DFT results

MoCoPt14 [P4/mmm], Mo_Pt⁰ defect (site 5 of 5), 32-atom simulation cell / BLYP / electronic density of states near the Fermi level (within about 0.4 eV) 1.128 states/eV per atom / spin polarization around the Fermi energy -12.84 % / net spin magnetic moment per cell 6.235 μ_B / maximum spin magnetic moment on a single atom 2.009 μ_B
Hf5NbRu6 [Immm] / r2SCAN / electronic density of states near the Fermi level (within about 0.4 eV) 0.458 states/eV per atom